Computed values

Ca2Ni4In3 (Cmce)
functional: r2SCAN
formation energy from the elements: -0.2 eV atom⁻¹

Ba3Pt2Zn2As4 (C2/m)
functional: r2SCAN
formation energy from the elements: -0.9 eV atom⁻¹

MgCdTeSe (No. 160)
functional: r2SCAN+rVV10
formation energy from the elements: -0.9 eV atom⁻¹

Ca5As3 (P63/mcm)
functional: r2SCAN
formation energy from the elements: -1.3 eV atom⁻¹

CsCa(CO3)F (No. 189)
functional: r2SCAN
formation energy from the elements: -2.6 eV atom⁻¹

NaGeSbTe3 (No. 156)
functional: r2SCAN
formation energy from the elements: -0.4 eV atom⁻¹

La5B2N6 (No. 12)
functional: r2SCAN
formation energy from the elements: -1.5 eV atom⁻¹

AgCu2PS4 (No. 121)
functional: r2SCAN
formation energy from the elements: -0.3 eV atom⁻¹

Ni3RhSi4 (No. 6)
functional: r2SCAN
formation energy from the elements: -0.6 eV atom⁻¹

Te4O9 (No. 148)
functional: HSE06+D3
formation energy from the elements: -1.0 eV atom⁻¹

FeCo3Ge (R-3m)
functional: r2SCAN
formation energy from the elements: -0.1 eV atom⁻¹

Co2Si-type Sr2Ge
functional: r2SCAN+rVV10
formation energy from the elements: -0.7 eV atom⁻¹